Compound & Symmetry & Case & Method & Remark & Static dielectric constant & lab value \\
\hline
InGa₂P₃ & #36 & (100) biaxial strain, ε = -1.2% & r2SCAN meta-GGA & - & 11.5 & - \\
Li2O & Pnma & -1.2% biaxial strain in the (001) plane & DFT (PBEsol) & - & 12.7 & unstrained Li2O (Fm-3m): static permittivity 8.8 (polycrystal, 298 K) \\
CsNaZn₂P₂ & #164 & - & DFT (PBEsol) & doubtful & 14.6 & - \\
Mg₂CdZnS₄ & #115 & - & r2SCAN+D4 & - & 7.4 & - \\
SrO3 & Aea2 & - & r2SCAN+D4 & - & 8.8 & - \\
PdHgF₆ & #148 & - & DFT (PBEsol) & - & 7.7 & - \\
Rb4SeTe & R-3m & -1.2% biaxial strain in the (11-20) plane & DFT (PBEsol) & - & 6.1 & - \\
HfTiSn₂C₄ & #156 & (112̄0) biaxial strain, ε = -1% & DFT (PBEsol) & doubtful & 18.6 & - \\
β-gallium(III) selenide & #9 & (001) biaxial strain, ε = +0.8% & DFT (PBEsol) & doubtful & 12.2 & - \\
Na3TeF & Pm-3m & at 6 GPa & r2SCAN meta-GGA & - & 6.9 & - \\
Rb2CaThTe4 & P2/m & - & DFT (PBEsol) & - & 11.7 & - \\
BaSrH3Br & C2/m & - & r2SCAN+D3(BJ) & - & 10.7 & - \\
potassium orthovanadate & #121 & (001) biaxial strain, ε = -2% & DFT (PBEsol) & - & 5.7 & - \\
HfZrRh₂Sb₂ & #160 & - & DFT (PBEsol) & - & 22.1 & - \\
CaPbSe₂ & #123 & - & r2SCAN meta-GGA & doubtful & 46.2 & - \\
CsRbMg₃SiAs₄ & #3 & - & r2SCAN meta-GGA & - & 11.8 & - \\